Computed values

Formula & Theory & Remark & Energy of substitutional Ni relative to the lowest-energy Ni configuration there [eV] & Energy of substitutional Ni paired with an Ru-site vacancy, relative to the lowest-energy Ni state there [eV] \\
\hline
Ni diffusion in bulk hcp Ru & PBEsol & the same calculation in r2SCAN missed its lab check & 0.00 & 2.95 \\